First-principles data

formula & symmetry & case & method & remark & result \\
\hline
Nb surface vacancy on Nb/Si-terminated C40-NbSi$_2$(11$\bar{2}$0) & - & bulk-terminated, minimum-surface-energy termination & RPBE + transition-state theory with r2SCAN vibrations & the same calculation in r2SCAN missed its lab check on pure metals' adatoms; a lower path may exist; may not be converged with the cell's size; this ideal face wouldn't be stable in equilibrium & log10 of the defect's own diffusion coefficient in cm²/s at 300 °C (across [001]) -18.3; log10 of the surface mass-transport diffusivity δD in cm³/s at 100 °C (across [001], stoichiometric crystal) -39.4; log10 of the surface mass-transport diffusivity δD in cm³/s at 300 °C (across [001], stoichiometric crystal) -28.1; log10 of the surface mass-transport diffusivity δD in cm³/s at 400 °C (across [001], stoichiometric crystal) -25.0 \\
the Si vacancy on Si-terminated C11b MoSi2(101) & - & ideal cut, lowest-energy termination & RPBE + transition-state theory with r2SCAN vibrations & the same calculation in r2SCAN missed its lab check on pure metals' adatoms; this ideal face wouldn't be stable in equilibrium & log10 of the defect's own diffusion coefficient in cm²/s at 300 °C (across [010]) -12.8 \\
Al$_8$Mo$_3$ & C2/m, no. 12 & point defect Mo$_\text{i}$, β = 101° & RPBE + transition-state theory with r2SCAN vibrations & the same calculation in r2SCAN missed its lab check on diffusion in compounds; its lowest form is Mo on Al's site plus Al interstitial; a lower path may exist & log10 of the defect's own diffusion coefficient in cm²/s at 300 °C (along a) -9.9 \\
vacancy on the Si sublattice at the Pd-terminated (11$\bar{2}$0) surface of Fe$_2$P-type Pd$_2$Si & - & bulk-terminated, minimum-surface-energy termination & RPBE + transition-state theory with r2SCAN vibrations & the same calculation in r2SCAN missed its lab check on pure metals' adatoms; its lowest form is Pd vacancy plus Pd on Si's site; the vibrations may not be converged with the k-points; a lower path may exist; this ideal face wouldn't be stable in equilibrium; the crystal distorts easily, so it may depend on the cell; may be far off, as the crystal is nearly unstable & log10 of the defect's own diffusion coefficient in cm²/s at 300 °C (across [001]) -9.5; log10 of the surface mass-transport diffusivity δD in cm³/s at 100 °C (across [001], stoichiometric crystal) -36.5; log10 of the surface mass-transport diffusivity δD in cm³/s at 300 °C (across [001], stoichiometric crystal) -28.0; log10 of the surface mass-transport diffusivity δD in cm³/s at 400 °C (across [001], stoichiometric crystal) -25.6 \\
tungsten disilicide (WSi$_2$) & I4/mmm, no. 139 & point defect Vac$_\text{W}$ & RPBE + transition-state theory with r2SCAN vibrations & the same calculation in r2SCAN missed its lab check on diffusion in compounds & log10 of the defect's own diffusion coefficient in cm²/s at 300 °C (along c) -59.9 \\